At the optB86b-vdW level, the V(Zn) (q = 0) defect (next to 3 Al and 9 Zn) in Zn4Al3 (P6_3/m, no. 176) (Al-rich limit, 28-atom supercell) (remark: doubtful: it includes the strain energy of another functional's geometry) shows an E_form of 0.14 eV.
According to PBEsol, the V(Cu) (q = 0) defect (next to 8 Al and 3 Co) in RuCoCu2Al6 (P3m1, no. 156) (30-atom supercell, elemental reference states) has an E_form of 1.39 eV.
According to PBEsol, the V(C) (q = 0) defect (site 2 of 2) in Hf8C3N2 (C2/m, no. 12) (26-atom supercell, elemental reference states) has an E_form of 3.28 eV.
At the r2SCAN level, a neutral B vacancy (next to 2 B, 4 Fe and 4 Ni) in FeNi3B2 (C2) (36-atom cell, from the pure elements) (remark: doubtful: it includes the strain energy of another functional's geometry) shows an E_form of 0.92 eV.
At the MACE-MPA-0 (machine-learned potential) level, the V(Rh) (q = 0) defect in Nb4Rh (R-3m, no. 166) (Nb-rich limit, 35-atom supercell) shows an E_form of 2.89 eV.
According to PBEsol, the V(In) (q = 0) defect (site 4 of 4) in In4NAs3 (P2_1, no. 4) (32-atom supercell, elemental reference states) has an E_form of 1.23 eV.
According to HSE06, the H(i) (q = 0) defect in Fr3As (P6_3/mmc, no. 194) (24-atom supercell, elemental reference states) (remark: doubtful: it includes the strain energy of another functional's geometry) has an E_form of 0.47 eV.
According to PET-OMat-S (machine-learned potential), a neutral In vacancy in InGaAl2P4 (P2221) (32-atom cell, from the pure elements) has an E_form of 4.03 eV.
At the r2SCAN+D3(BJ) level, the Pd(i) (q = 0) defect in Pd2Te3 (R-3m, no. 166) (Pd-rich limit, 35-atom supercell) shows an E_form of -0.14 eV.
According to r2SCAN+SOC, the V(Pt) (q = 0) defect (site 4 of 5) in TiPt12Sn3 (P4/mmm, no. 123) (32-atom supercell, elemental reference states) (remark: doubtful: it includes the strain energy of another functional's geometry) has an E_form of 1.24 eV.
According to r2SCAN, the V(Pt) (q = 0) defect in ScRhPtZn (F-43m, no. 216) (32-atom supercell, elemental reference states) has an E_form of 2.10 eV.
According to SevenNet-0 (machine-learned potential), the V(I) (q = 0) defect (site 1 of 2) in NaIn2BiI6 (R3, no. 146) (30-atom supercell, elemental reference states) has an E_form of 1.38 eV.